Calculated properties

When a surface Mo atom (bonded to 10 Mo, and to C of the adsorbate; level with the adsorbate-free surface's top heavy atom) beside intact adsorbed CO2 on clean Mo(110) surface (surface concentration Γ = 0.89 nm⁻²) is calculated with PBEsol ΔSCF on r2SCAN+rVV10 geometries (remark: at best metastable, as a reacted form is lower), the core-level Mo 3d5/2 binding energy (from the Fermi level, calibrated to one measured line) is 227.60 eV and the core-level Mo 3d5/2 binding-energy shift (relative to the substrate's own line) is -0.30 eV.